DFT results

[MACE-MPA-0 (machine-learned potential)] rhombohedral ordered Si0.5Ge0.1Sn0.4 in R3m (remark: without LO-TO splitting): highest zone-center phonon frequency = 395 cm⁻¹
[DFT-PBEsol] monoclinic BeCuF4 in P21/c: lowest optical phonon at the zone centre (negative if imaginary) = -306.5 cm⁻¹
[DFT-r2SCAN] tetragonal AgScSiSe4 in I-4: calculated band gap = 1.74 eV
[DFT-r2SCAN] tetragonal LaFe2Ga2 in I4/mmm: lattice constant a = 4.034 Å, lattice constant c = 11.50 Å, density = 6.924 g/cm³, mean distance to the nearest neighbour = 2.633 Å
[DFT-r2SCAN] Ba2MgSe2I2 in I4/mmm (remark: without LO-TO splitting): highest zone-center phonon frequency = 282 cm⁻¹
[PBEsol+U] cubic Ba2LaFeO6 in Fm-3m (remark: not the ground state): lowest optical phonon at the zone centre (negative if imaginary) = 21.54 cm⁻¹
[DFT-HSE06] rhombohedral SiGe8C in R3m: calculated band gap = 0.00 eV
[DFT-r2SCAN] rhombohedral In3Ga2B2As7 in R3m, cell parameters taken from In3Ga2B2P7: lowest optical phonon at the zone centre (negative if imaginary) = 23.73 cm⁻¹
[PET-OMat-S (machine-learned potential)] ScRhPt2 in P4/mmm, -2% uniaxial strain along [100]: energy relative to the unstrained cell = 3.627 meV/atom, uniaxial stress, positive in tension = -3.650 GPa
[DFT-PBEsol] trigonal In4Bi in P-3m1, +0.8% uniaxial deformation along [1-100]: density of states within about 0.2 eV of the Fermi level = 0.431 states/eV per atom, energy relative to the unstrained cell = 0.160 meV/atom, uniaxial stress, positive in tension = 0.259 GPa
[DFT-r2SCAN] SrAg2Ga2 in I4/mmm: formation energy = -0.34 eV per atom
[r2SCAN+rVV10] cubic TiFe5 in F-43m, P = 5 GPa (remark: doubtful): volume = 12.3 Å³ per atom
[DFT-PBEsol] tetragonal CsRbGeBr3Cl in I4mm: elastic Debye temperature = 142.4 K
[vdW-DF3-opt2] rhombohedral K3Ag3BiP in R3m: volume = 28.6 Å³ per atom
[DFT-r2SCAN] Tl2HfBr2I4 in C2/m: formation energy = -1.23 eV per atom
[r2SCAN+SOC] trigonal Ti3Ta3Al2C4 in P-3m1: density of states within about 0.4 eV of the Fermi level = 0.293 states/eV per atom
[DFT-HSE06] HfCoCuSi2 in I-4m2: density of states within about 0.2 eV of the Fermi level = 0.451 states/eV per atom
[rev-vdW-DF2] tungstenite (WS2) in P63/mmc, -3% uniaxial deformation along [1-100]: calculated band gap = 0.99 eV [experiment: unstrained WS2 (P63/mmc): band gap 1.32 eV (indirect, bulk)]
[DFT-HSE06] tetragonal InGa2AlSb4 in I-4, +1% uniaxial deformation along [110]: calculated smallest direct gap = 0.911 eV, energy relative to the unstrained cell = 0.762 meV/atom, uniaxial stress, positive in tension = 0.798 GPa
[DFT (LDA)] orthorhombic RuAu5 in Cmmm (remark: doubtful: it includes the strain energy of another functional's geometry): formation energy = 0.31 eV per atom
[vdW-DF-C09] rhombohedral CdSiS3 in R-3 (remark: without LO-TO splitting): highest zone-center phonon frequency = 454 cm⁻¹
[MACE-MPA-0 (machine-learned potential)] tetragonal Ag2Cu2TiSe4 in I-42m: elastic constant C44 = 12.69 GPa, Poisson's ratio (Hill average) = 0.347, longitudinal speed of sound in a polycrystal = 3.514 km/s, transverse speed of sound in a polycrystal = 1.700 km/s, elastic Debye temperature = 199.5 K
[DFT-r2SCAN] tetragonal Zr4V4SiGe3 in I4mm: volume = 16.7 Å³ per atom
[HISS] monoclinic CaTa2O6 in C2/m: calculated band gap = 6.65 eV [experiment: CaTa2O6 (phase not stated): band gap 4.0 eV]
[DFT-r2SCAN] cubic Ca6ZrSe8 in Fm-3m, P = 2 GPa: volume = 26.2 Å³ per atom
[DFT-r2SCAN] LiVN2 in I-42d: hole mass (harmonic mean over directions) = 1.384 m_e
[MS0] tetragonal AgGaS2, biaxially strained by -1.5% in the (001) plane: calculated smallest direct gap = 1.458 eV [experiment: unstrained AgGaS2 (chalcopyrite, I-42d): band gap 2.75 eV]
[r2SCAN+SOC] tetragonal LuNbO4 in I41/amd, P = 6 GPa: calculated band gap = 4.39 eV
[r2SCAN+D4] InGaSSe in R3m: volume = 25.3 Å³ per atom
[DFT-r2SCAN] CsTiO6I in P312 (remark: doubtful): hole mass (harmonic mean over directions) = 3.215 m_e
[DFT-PBEsol] rhombohedral Cs2PbSe2O8 in R-3m, cell parameters taken from Rb2PbSe2O8 (remark: without LO-TO splitting): highest zone-center phonon frequency = 897 cm⁻¹
[DFT-HSE06] Cd2Hg2ZnSe5 in R3m: calculated smallest direct gap = 0.598 eV